Calculated properties

Compound & Symmetry & experiment & Functional & Remark & Result \\
\hline
Mn3ReGa4Si4 & I4mm & - & PBEsol & - & Hill shear modulus 133.1 GPa; Hill-averaged Young's modulus 322.4 GPa; maximum zone-centre vibrational frequency of the computational cell 455.1 cm⁻¹; alloy formation enthalpy from the P4/nmm parent compounds ReGaSi and MnGaSi 19.73 meV/atom; Poisson's ratio from the Hill-averaged bulk and shear moduli 0.211; longitudinal wave velocity of the polycrystalline aggregate 6.651 km s⁻¹ \\
ordered AlP$_{0.25}$As$_{0.75}$ & P$\bar{4}$m2 & - & GFN1-xTB (tight binding) & - & Hill shear modulus 30.17 GPa; Hill-averaged Young's modulus 78.96 GPa; C11 116.8 GPa; C12 33.57 GPa; C13 55.98 GPa; C33 94.79 GPa \\
ordered Pd$_{5}$Zn$_{0.5}$Cd$_{0.5}$ & C2/m & - & MACE-MPA-0 (machine-learned potential) & - & Hill shear modulus 43.82 GPa; Hill-averaged Young's modulus 119.2 GPa; Poisson's ratio from the Hill-averaged bulk and shear moduli 0.361; longitudinal wave velocity of the polycrystalline aggregate 4.283 km s⁻¹; v$_{t}$ (polycrystal) 2.000 km s⁻¹; elastic-constant Debye temperature T$_{D}$ 267.8 K \\
SrCuO$_{6}$I & P312 & - & HISS & - & Hill shear modulus 53.96 GPa; Hill-averaged Young's modulus 138.7 GPa; C11 231.2 GPa; C12 96.40 GPa; C13 58.32 GPa; C33 132.2 GPa \\
B$_{2}$CS & I$\bar{4}$2d & - & PET-OMAD-S (machine-learned potential) & - & Hill shear modulus 216.6 GPa; Hill-averaged Young's modulus 486.0 GPa; C11 457.4 GPa; C12 79.40 GPa; C13 90.96 GPa; C33 491.3 GPa \\
Cu$_{3}$In$_{2}$ScO$_{6}$ & C2/m & - & PET-OMat-S (machine-learned potential) & - & Hill shear modulus 44.50 GPa; Hill-averaged Young's modulus 119.1 GPa; Poisson's ratio from the Hill-averaged bulk and shear moduli 0.339; longitudinal wave velocity of the polycrystalline aggregate 5.707 km s⁻¹; v$_{t}$ (polycrystal) 2.820 km s⁻¹; elastic-constant Debye temperature T$_{D}$ 392.2 K \\
V$_{2}$Al$_{3}$Zn$_{3}$ & C222 & - & r2SCAN & doubtful & Hill shear modulus 72.68 GPa; Hill-averaged Young's modulus 180.8 GPa; maximum zone-centre vibrational frequency of the computational cell 356.5 cm⁻¹; Poisson's ratio from the Hill-averaged bulk and shear moduli 0.244; longitudinal wave velocity of the polycrystalline aggregate 6.273 km s⁻¹; v$_{t}$ (polycrystal) 3.650 km s⁻¹ \\
BaAg$_{2}$GaGe & I4mm & - & MACE-MPA-0 (machine-learned potential) & - & Hill shear modulus 23.32 GPa; Hill-averaged Young's modulus 60.78 GPa; C11 93.55 GPa; C12 25.72 GPa; C13 42.32 GPa; C33 59.52 GPa \\
NaLi$_{2}$H$_{3}$I$_{2}$ClBr$_{3}$ & P1 & - & PBEsol & - & Hill shear modulus 3.39 GPa; Hill-averaged Young's modulus 9.11 GPa; maximum zone-centre vibrational frequency of the computational cell 2329 cm⁻¹; Poisson's ratio from the Hill-averaged bulk and shear moduli 0.343; longitudinal wave velocity of the polycrystalline aggregate 2.188 km s⁻¹; v$_{t}$ (polycrystal) 1.069 km s⁻¹ \\
SiAsS & P$\bar{1}$ & - & rev-vdW-DF2 & - & Hill shear modulus 14.86 GPa; Hill-averaged Young's modulus 37.07 GPa; Poisson's ratio from the Hill-averaged bulk and shear moduli 0.247 \\
LaGd$_{3}$Y$_{4}$Bi$_{4}$ & C2/m & - & SevenNet-0 (machine-learned potential) & - & Hill shear modulus 18.10 GPa; Hill-averaged Young's modulus 49.10 GPa; maximum zone-centre vibrational frequency of the computational cell 128.9 cm⁻¹; alloy formation enthalpy from the I4/mmm parent compounds LaYBi and GdYBi 6.034 meV/atom; Poisson's ratio from the Hill-averaged bulk and shear moduli 0.357; longitudinal wave velocity of the polycrystalline aggregate 3.155 km s⁻¹ \\
In$_{5}$N$_{3}$Sb$_{2}$ & R$\bar{3}$m & - & PET-OMat-S (machine-learned potential) & - & Hill shear modulus 22.21 GPa; Hill-averaged Young's modulus 60.21 GPa; C11 130.6 GPa; C12 68.26 GPa; C13 35.76 GPa; C33 100.9 GPa \\
ordered In$_{0.25}$Al$_{0.75}$P$_{0.75}$Sb$_{0.25}$ & P3m1 & - & SevenNet-0 (machine-learned potential) & - & Hill shear modulus 25.73 GPa; Hill-averaged Young's modulus 68.17 GPa; C11 100.6 GPa; C12 46.92 GPa; C13 43.05 GPa; C33 116.3 GPa \\
SrYPt2Ga2 & P-3m1 & - & MACE-MPA-0 (machine-learned potential) & - & Hill shear modulus 27.16 GPa; Hill-averaged Young's modulus 71.98 GPa; C11 134.3 GPa; C12 76.24 GPa; C13 45.35 GPa; C33 69.43 GPa \\
ordered Cd$_{0.5}$Hg$_{0.5}$S$_{0.75}$Se$_{0.25}$ & Amm2 & - & PET-MAD-S 1.6 (machine-learned potential) & - & Hill shear modulus 13.40 GPa; Hill-averaged Young's modulus 37.11 GPa; Poisson's ratio from the Hill-averaged bulk and shear moduli 0.385; longitudinal wave velocity of the polycrystalline aggregate 3.386 km s⁻¹; v$_{t}$ (polycrystal) 1.465 km s⁻¹; elastic-constant Debye temperature T$_{D}$ 165.0 K \\
Fe$_{7}$Ni & R$\bar{3}$m & - & EAM (force field) & - & Hill shear modulus 72.88 GPa; Hill-averaged Young's modulus 190.5 GPa; C11 291.3 GPa; C12 114.5 GPa; C13 88.07 GPa; C33 317.4 GPa \\
InGa2Sb3 & C2/m & - & PBEsol & - & Hill shear modulus 23.89 GPa; Hill-averaged Young's modulus 61.03 GPa; Poisson's ratio from the Hill-averaged bulk and shear moduli 0.277; empirically predicted hardness H$_{V}$ 3.608 GPa; longitudinal wave velocity of the polycrystalline aggregate 3.728 km s⁻¹; v$_{t}$ (polycrystal) 2.070 km s⁻¹ \\
ordered Mg$_{1.5}$Zn$_{0.5}$Au & Cmmm & - & PET-OMat-S (machine-learned potential) & - & Hill shear modulus 23.36 GPa; Hill-averaged Young's modulus 62.70 GPa; Poisson's ratio from the Hill-averaged bulk and shear moduli 0.342; longitudinal wave velocity of the polycrystalline aggregate 3.445 km s⁻¹; v$_{t}$ (polycrystal) 1.688 km s⁻¹; elastic-constant Debye temperature T$_{D}$ 215.5 K \\
HfAlC$_{2}$ & P4/mmm & - & PET-OMAD-S (machine-learned potential) & - & Hill shear modulus 109.4 GPa; Hill-averaged Young's modulus 280.1 GPa; C11 402.1 GPa; C12 140.6 GPa; C13 111.1 GPa; C33 384.8 GPa \\
Nb$_{7}$Ge & Pm$\bar{3}$ & - & PET-OMat-S (machine-learned potential) & - & Hill shear modulus 55.78 GPa; Hill-averaged Young's modulus 150.2 GPa; C11 265.3 GPa; C12 111.6 GPa; C44 44.91 GPa; Poisson's ratio from the Hill-averaged bulk and shear moduli 0.346 \\
HfTiCu & P4/nmm & - & MACE-MPA-0 (machine-learned potential) & - & Hill shear modulus 47.37 GPa; Hill-averaged Young's modulus 124.8 GPa; C11 180.8 GPa; C12 66.22 GPa; C13 99.47 GPa; C33 133.5 GPa \\
YGa$_{4}$AlAs$_{6}$ & P3m1 & - & MACE-MPA-0 (machine-learned potential) & - & Hill shear modulus 11.77 GPa; Hill-averaged Young's modulus 33.17 GPa; C11 93.78 GPa; C12 43.41 GPa; C13 36.71 GPa; C33 134.4 GPa \\
ordered In$_{0.5}$Ga$_{0.5}$Se & P$\bar{1}$ & - & PBEsol & - & Hill shear modulus 9.79 GPa; Hill-averaged Young's modulus 25.63 GPa; maximum zone-centre vibrational frequency of the computational cell 275.5 cm⁻¹; Poisson's ratio from the Hill-averaged bulk and shear moduli 0.309; longitudinal wave velocity of the polycrystalline aggregate 2.530 km s⁻¹; v$_{t}$ (polycrystal) 1.331 km s⁻¹ \\
CsAgPtF$_{6}$ & P312 & - & PBEsol & - & Hill shear modulus 6.53 GPa; Hill-averaged Young's modulus 17.85 GPa; C11 39.65 GPa; C12 29.44 GPa; C13 15.12 GPa \\
ordered TaW$_{0.5}$Mo$_{1.5}$ & Amm2 & - & EAM (force field) & - & Hill shear modulus 105.6 GPa; Hill-averaged Young's modulus 277.7 GPa; Poisson's ratio from the Hill-averaged bulk and shear moduli 0.315; longitudinal wave velocity of the polycrystalline aggregate 5.270 km s⁻¹; v$_{t}$ (polycrystal) 2.737 km s⁻¹; elastic-constant Debye temperature T$_{D}$ 359.2 K \\
Sr$_{2}$IrRuFe$_{2}$Si$_{4}$ & C222 & - & PET-OMat-S (machine-learned potential) & - & Hill shear modulus 60.46 GPa; Hill-averaged Young's modulus 140.7 GPa; Poisson's ratio from the Hill-averaged bulk and shear moduli 0.164; longitudinal wave velocity of the polycrystalline aggregate 4.814 km s⁻¹; v$_{t}$ (polycrystal) 3.052 km s⁻¹; elastic-constant Debye temperature T$_{D}$ 383.4 K \\
ordered Sn$_{0.25}$Ge$_{0.75}$C$_{2}$ & P3m1 & - & PET-MAD-S 1.6 (machine-learned potential) & - & Hill shear modulus 124.0 GPa; Hill-averaged Young's modulus 306.6 GPa; C11 319.1 GPa; C12 130.7 GPa; C13 80.62 GPa; C33 547.0 GPa \\
Cs$_{4}$AuHCl$_{2}$ & P2/m & - & PET-MAD-S 1.6 (machine-learned potential) & - & Hill shear modulus 6.52 GPa; Hill-averaged Young's modulus 16.47 GPa; Poisson's ratio from the Hill-averaged bulk and shear moduli 0.262; longitudinal wave velocity of the polycrystalline aggregate 2.253 km s⁻¹; v$_{t}$ (polycrystal) 1.279 km s⁻¹; elastic-constant Debye temperature T$_{D}$ 122.1 K \\
KLi$_{4}$CuO$_{2}$Se & P4/mmm & - & MACE-MPA-0 (machine-learned potential) & - & Hill shear modulus 14.84 GPa; Hill-averaged Young's modulus 39.96 GPa; C11 53.14 GPa; C12 50.02 GPa; C13 15.12 GPa; C33 129.3 GPa \\
ordered Ge$_{0.2}$Si$_{0.8}$ & Imma & Ge0.2Si0.8 (alloy, Fd-3m): Young's modulus = 141 GPa (polycrystal, n-type, ball milled, spark plasma sintered, nanoindentation), Poisson's ratio = 0.235 (polycrystal, n-type, ball milled and hot pressed), nanoindentation hardness = 13.7 GPa (polycrystal, n-type, spark plasma sintered) & PET-OMAD-S (machine-learned potential) & - & Hill shear modulus 48.03 GPa; Hill-averaged Young's modulus 120.9 GPa; Poisson's ratio from the Hill-averaged bulk and shear moduli 0.258; empirically predicted hardness H$_{V}$ 7.253 GPa; longitudinal wave velocity of the polycrystalline aggregate 7.014 km s⁻¹; v$_{t}$ (polycrystal) 4.005 km s⁻¹ \\
In5P2As3 & Cm & - & PET-OMAD-S (machine-learned potential) & - & Hill shear modulus 27.63 GPa; Hill-averaged Young's modulus 71.39 GPa; Poisson's ratio from the Hill-averaged bulk and shear moduli 0.292; empirically predicted hardness H$_{V}$ 4.172 GPa; longitudinal wave velocity of the polycrystalline aggregate 4.219 km s⁻¹; v$_{t}$ (polycrystal) 2.287 km s⁻¹ \\
Nb$_{4}$TaC$_{2}$N$_{3}$ & P$\bar{6}$m2 & - & MACE-MPA-0 (machine-learned potential) & - & Hill shear modulus 123.4 GPa; Hill-averaged Young's modulus 330.4 GPa; C11 540.4 GPa; C12 254.0 GPa; C13 214.2 GPa; C33 637.2 GPa \\